Computed values

RPBE + a Boltzmann size-effect model predicts that GaPdLi2 [F-43m] (no grain boundaries, completely diffuse surface scattering, orientation average) (remark: not checked against measurements; its bulk resistivity comes from a calculation that missed its lab check) has a square-wire resistivity at 295 K and 5 nm linewidth of 26.3 μΩ·cm, a square-wire resistivity at 295 K and 10 nm linewidth of 17.9 μΩ·cm, a square-wire resistivity at 295 K and 20 nm linewidth of 13.6 μΩ·cm and a square-wire resistivity at 295 K and 50 nm linewidth of 11.2 μΩ·cm. r2SCAN predicts that a Zn atom (bonded to 4 O; 3.69 Å from the defect) at interstitial H (charge -1; as a hydroxyl; nearest metals Zn at 2.5 Å, Zn at 2.6 Å, Zn at 2.7 Å, Zn at 3.0 Å and Zn at 3.0 Å) in amorphous Ga-Zn-O with Ga:Zn = 1:5 (remark: not checked against measurements; a learned potential made the glass; it may ionize in a larger cell; metals trap two of the electrons, and in HSE06 such forms are almost never as stable as charge +1; without the cell's charged background, about 0.2 eV higher per unit of positive charge; with the core hole its sign may differ) has an initial-state zinc 1s core-electron binding energy minus its mean value in the film without defects of 0.01 eV and an initial-state Zn 1s core-level shift (CLS) from the same atom's binding energy in the pristine structure of 0.03 eV.